DFT results

crystal & case & theory & remark & O 1s binding energy (referenced to the vacuum level of the adsorbate-free surface, calibrated to one measured line) [eV] & O 1s chemical shift referenced to the substrate's own O 1s line [eV] \\
\hline
(1̄11)-oriented monoclinic ZrO₂ after surface hydroxylation (4.5 × 10¹⁴ OH/cm² in bridging sites) & surface O atom (bonded to 3 Zr, and to Zr of the adsorbate; 1.0 Å below the adsorbate-free surface's top heavy atom) beside the adsorbed product of the step O-Zr(NMe2)3* → O-Zr(NMe2)(NMeCH2)* + HNMe2 (earlier: Zr(NMe2)4 binds at O-H and loses NMe2 as HNMe2), coverage = 0.75/nm2 & PBEsol ΔSCF on r2SCAN+rVV10 geometries & its lab check passed, but had no case like this; the product may have lower forms & 535.07 & 0.24 \\
hydroxylated monoclinic HfO2(-111), with 2.3 terminal OH, 2.3 bridging OH and 2.3 H2O per nm² & O atom (bonded to O and 2 Hf of the surface) of adsorbed atomic O, coverage 0.76 per nm² & PBEsol ΔSCF on r2SCAN+rVV10 geometries & its lab check passed, but had no case like this; less sure, as electrons probably drifted into a level that the hole pulls down & 537.10 & 2.21 \\